First-principles data

Nb3V3Pt2 (R32) was studied in r²SCAN, where its average volume per atom equals 16 Å3/atom.

MgYHgIn (Imm2) was studied in r²SCAN, where its average volume per atom equals 24 Å3/atom.

monoclinic Al<sub>8</sub>Ga<sub>3</sub>InAs<sub>12</sub> (Cm, monoclinic) was studied in PET-OMAD-S (machine-learned potential), where its average volume per atom equals 23 Å3/atom.

SrCaPdNiAs4 (P1) was studied in r²SCAN, where its average volume per atom equals 20 Å3/atom.

Within r2SCAN+D4, monoclinic Cu<sub>2</sub>Ba<sub>2</sub>O<sub>3</sub> (C2/m, monoclinic) is found to have an average volume per atom of 21 Å3/atom.

monoclinic GaInSrBaO<sub>5</sub> (Cm, monoclinic) was studied in PBEsol, where its average volume per atom equals 15 Å3/atom.

Within PBEsol, orthorhombic Sn<sub>2</sub>MgSb<sub>2</sub> (Cmc2<sub>1</sub>, orthorhombic) is found to have an average volume per atom of 27 Å3/atom.

Within r²SCAN, La2AuSi2 (C2/m) is found to have an average volume per atom of 24 Å3/atom.